We ran DFT (PBEsol) on a (110) slab of orthorhombic MnCoO$_4$ (space group #74) (film 4.0 angstroms in thickness) and found that its DOS within ~0.2 eV of E$_F$ is 0.401 states/eV per atom, its spin polarisation in the vicinity of the Fermi level is 89.71 % and its maximum spin magnetic moment on a single atom is 1.626 μ_B.
When a (001) slab of orthorhombic La$_2$GaTe (space group #63) (film 4.4 angstroms in thickness) is calculated with r2SCAN+SOC, the DOS within ~0.2 eV of E$_F$ is 0.576 states/eV per atom.
We ran OFR2 on hexagonal Mg$_3$NiIn$_3$Ge$_2$ (space group #189) and found that its DOS within ~0.2 eV of E$_F$ is 0.249 states/eV per atom.
When a (100) slab of tetragonal NbMoN (space group #129) (film 9.2 angstroms in thickness) is calculated with HISS, the DOS within ~0.2 eV of E$_F$ is 0.374 states/eV per atom.